{"compound": "MoPt2-type VPt₂", "system": "-2.25% isotropic strain within the (010) plane", "method": "DFT-PBEsol", "lowest Γ-point phonon frequency excluding acoustic modes (imaginary reported as negative) [cm⁻¹]": 110.1}
{"compound": "Be₃ZnSe₄", "space_group": "P4̄3m, cubic", "method": "DFT-r2SCAN", "lowest Γ-point phonon frequency excluding acoustic modes (imaginary reported as negative) [cm⁻¹]": 107.1}